| Formula | Symmetry | Method | Net moment [μB per atom] |
|---|---|---|---|
| NiSe4Sn | No. 12 | r²SCAN+rVV10 | 0.00 |